DFT results

- Ag2SeI4 (I4/m, no. 87), lattice fixed to that of Ag2TeI4: hybrid DFT (HSE06) computed bandgap energy 2.25 eV
- K4H4Te3S (P1, no. 1): DFT (PBEsol) computed bandgap energy 0.47 eV